Calculated properties

crystal; symmetry; case; method; result; observed
CsCl-type RhIn; Pm3̄m, no. 221; -; r2SCAN+rVV10; "ρ_calc 11.12 g/cm3; formation energy ΔEcp relative to the most competing phases -55 meV atom⁻¹; cohesive energy Ec 4.77 eV/atom; density of states at the Fermi level 0.63 per eV per atom"; -
K₂₃Tl(CN₂)₁₂; Cm, no. 8; -; r2SCAN; "ρ_calc 2.44 g/cm3; formation energy ΔEcp relative to the most competing phases 7 meV atom⁻¹; cohesive energy Ec 4.37 eV/atom"; -
Ti9Si5Te2; P21/c; -; r2SCAN; "ρ_calc 5.20 g/cm3; formation energy ΔEcp relative to the most competing phases 28 meV atom⁻¹; cohesive energy Ec 5.17 eV/atom; density of states at the Fermi level 0.59 per eV per atom"; -
DyNi₂P₂; I4/mmm, no. 139; -; r2SCAN; "ρ_calc 8.21 g/cm3; formation energy ΔEcp relative to the most competing phases -11 meV atom⁻¹; density of states at the Fermi level 0.30 per eV per atom"; -
Sr₈Pd; Fm3̄m, no. 225; -; PBEsol; "ρ_calc 3.14 g/cm3; density of states at the Fermi level 0.93 per eV per atom"; -
Li8MgNi; P4mm; -; r2SCAN; "ρ_calc 1.20 g/cm3; formation energy ΔEcp relative to the most competing phases 21 meV atom⁻¹; cohesive energy Ec 1.91 eV/atom; density of states at the Fermi level 0.44 per eV per atom"; -
Pb2NbSe2; R3m; -; r2SCAN+rVV10; "ρ_calc 8.71 g/cm3; cohesive energy Ec 4.31 eV/atom; density of states at the Fermi level 0.379 per eV per atom"; -
Co₄GeAs₃; Pm, no. 6; -; r2SCAN; "ρ_calc 8.51 g/cm3; formation energy ΔEcp relative to the most competing phases 3 meV atom⁻¹; cohesive energy Ec 4.11 eV/atom; density of states at the Fermi level 0.36 per eV per atom"; -
ZnGa₂TeS₃; P1, no. 1; -; r2SCAN; "ρ_calc 4.32 g/cm3; formation energy ΔEcp relative to the most competing phases 31 meV atom⁻¹; cohesive energy Ec 3.35 eV/atom"; -
Sr₂GeO₄ (strontium orthogermanate); Fddd, no. 70; -; r2SCAN; "ρ_calc 4.61 g/cm3; cohesive energy Ec 5.41 eV/atom"; -
Mg₇Si₂As₂; Fd3̄m, no. 227; -; r2SCAN+rVV10; "ρ_calc 2.57 g/cm3; cohesive energy Ec 3.00 eV/atom"; -
NbVAl2Si2; C2; -; r2SCAN; "ρ_calc 4.79 g/cm3; formation energy ΔEcp relative to the most competing phases 140 meV atom⁻¹; cohesive energy Ec 4.97 eV/atom; density of states at the Fermi level 0.29 per eV per atom"; -
YCu₃I₆; P3̄1c, no. 163; -; r2SCAN; "ρ_calc 4.15 g/cm3; formation energy ΔEcp relative to the most competing phases 41 meV atom⁻¹; cohesive energy Ec 3.08 eV/atom"; -
Ir4Cu4Be8H; Pmm2; no spin; r2SCAN; "ρ_calc 10.88 g/cm3; cohesive energy Ec 4.87 eV/atom; density of states at the Fermi level 0.234 per eV per atom"; -
In₁₃Ga₃Sb₂₂; P3m1, no. 156; -; r2SCAN+rVV10; "ρ_calc 5.81 g/cm3; formation energy ΔEcp relative to the most competing phases 38 meV atom⁻¹; cohesive energy Ec 2.89 eV/atom; density of states at the Fermi level 0.06 per eV per atom"; -
YScS₃; R3c, no. 161; -; r2SCAN; "ρ_calc 3.31 g/cm3; formation energy ΔEcp relative to the most competing phases 41 meV atom⁻¹; cohesive energy Ec 5.66 eV/atom"; YScS3 (orthorhombic, Pna21): density 3.63 g/cm³ (single crystal, X-ray density)
Cs₄AsO₃; P3̄m1, no. 164; -; r2SCAN+rVV10; "ρ_calc 3.66 g/cm3; cohesive energy Ec 3.32 eV/atom; density of states at the Fermi level 0.35 per eV per atom"; -
LiAl₂SbTe₂; I4̄m2, no. 119; -; r2SCAN+rVV10; "ρ_calc 4.13 g/cm3; formation energy ΔEcp relative to the most competing phases 17 meV atom⁻¹; cohesive energy Ec 3.43 eV/atom"; -
Sr₄Sb₆O₁₉; I23, no. 197; -; r2SCAN; "ρ_calc 5.57 g/cm3; formation energy ΔEcp relative to the most competing phases 32 meV atom⁻¹; cohesive energy Ec 4.78 eV/atom"; -
Pt₃Ag₂Au₄; Cm, no. 8; -; r2SCAN; "ρ_calc 17.60 g/cm3; formation energy ΔEcp relative to the most competing phases 72 meV atom⁻¹; cohesive energy Ec 4.03 eV/atom; density of states at the Fermi level 0.32 per eV per atom"; -
WMn₄Sn₄; C2/m, no. 12; -; r2SCAN; "ρ_calc 8.29 g/cm3; formation energy ΔEcp relative to the most competing phases 159 meV atom⁻¹; cohesive energy Ec 3.66 eV/atom; density of states at the Fermi level 0.48 per eV per atom"; -
HfFe₆Sn₆; P6/mmm, no. 191; -; r2SCAN; "ρ_calc 9.19 g/cm3; formation energy ΔEcp relative to the most competing phases 65 meV atom⁻¹; cohesive energy Ec 4.14 eV/atom; density of states at the Fermi level 0.25 per eV per atom"; -
TlGa₂₅SbAs₂₅; P1, no. 1; -; r2SCANh; "ρ_calc 5.46 g/cm3; formation energy ΔEcp relative to the most competing phases 20 meV atom⁻¹"; -
SrCuGaTeO₆; P1̄, no. 2; -; r2SCAN+U; ρ_calc 5.53 g/cm3; -
Hf₈Cd₂Al₂N₅; R3m, no. 160; -; r2SCAN; "ρ_calc 11.37 g/cm3; formation energy ΔEcp relative to the most competing phases 53 meV atom⁻¹; cohesive energy Ec 6.17 eV/atom; density of states at the Fermi level 0.25 per eV per atom"; -
Mo₃S₃Br; R3̄, no. 148; -; r2SCAN; "ρ_calc 5.53 g/cm3; formation energy ΔEcp relative to the most competing phases 11 meV atom⁻¹; cohesive energy Ec 4.68 eV/atom"; -
MnAl (manganese aluminum); Pnma, no. 62; no spin; r2SCAN; "ρ_calc 5.60 g/cm3; cohesive energy Ec 3.28 eV/atom; density of states at the Fermi level 0.939 per eV per atom"; MnAl (τ (L1_0), P4/mmm): density 5.2 g/cm³
Hf₂Ta₂Cu₂Ge₂Si₄SeS; P4mm, no. 99; -; r2SCAN; "ρ_calc 9.17 g/cm3; formation energy ΔEcp relative to the most competing phases 47 meV atom⁻¹; cohesive energy Ec 5.53 eV/atom; density of states at the Fermi level 0.16 per eV per atom"; -
Zr₃Ta₈C₇; R3̄m, no. 166; no spin; r2SCAN; "ρ_calc 12.17 g/cm3; cohesive energy Ec 8.12 eV/atom; density of states at the Fermi level 0.417 per eV per atom"; -
Cs2RbCuWTeS4; P21/m; -; PBEsol; "ρ_calc 4.11 g/cm3; formation energy ΔEcp relative to the most competing phases 52 meV atom⁻¹"; -
Rb₂TeO₄ (rubidium tellurate); C2/m, no. 12; -; r2SCAN; "ρ_calc 4.11 g/cm3; formation energy ΔEcp relative to the most competing phases -38 meV atom⁻¹; cohesive energy Ec 3.68 eV/atom"; -
Cd₂Pt₂O₇; Fd3̄m, no. 227; -; r2SCAN; "ρ_calc 9.34 g/cm3; formation energy ΔEcp relative to the most competing phases 4 meV atom⁻¹; cohesive energy Ec 3.90 eV/atom; density of states at the Fermi level 0.60 per eV per atom"; -